Simulation summary

Al2MgSr (R3m) by GGA-PBEsol → C13 22.64 GPa, C33 34.74 GPa, C44 23.94 GPa, directionally averaged bare plasma frequency 4.335 eV, ab-plane unscreened plasma frequency 4.390 eV, direction-averaged ρλ 14.15 10⁻¹⁶ Ω m²